DFT results

[PBE] Sc3Y2N5 in I4/mmm, neutral N vacancy (next to 1 Sc and 5 Y), calculated in a cell of 50 atoms (remark: doubtful): net spin magnetic moment per cell = 0.353 μ_B, maximum atom-resolved spin moment = 0.008 μ_B
[PBE] HfSnS3Se in P3m1, neutral S vacancy (site 2 of 3), 24-atom cell (remark: doubtful: the moment doesn't fit the electron count, so bands are partly filled on this k-mesh): net spin magnetic moment per cell = 1.541 μ_B, maximum atom-resolved spin moment = 0.179 μ_B
[PBEsol] HfZrO4 in P-4m2, N substituting for O (next to 2 Hf), under -1% of biaxial strain in the (001) plane, 25% N (remark: doubtful: the moment doesn't fit the electron count, so bands are partly filled on this k-mesh): net spin magnetic moment per cell = 0.559 μ_B, maximum atom-resolved spin moment = 0.304 μ_B
[PBE] Cd3ZnSe4 in P3m1, As substituting for Se (site 1 of 4), 6.25% As (remark: doubtful: the moment doesn't fit the electron count, so bands are partly filled on this k-mesh): net spin magnetic moment per cell = 0.555 μ_B, maximum atom-resolved spin moment = 0.313 μ_B